Calculated properties

At the RPBE level, a single Mo adatom at a close-packed step, with Al in every second site of its edge, of Mo(110) (remark: the adatom is metastable, as it's lower once it enters or rearranges the surface; the added element's arrangement is assumed) shows an E(step foot) − E(terrace) of -0.554 eV.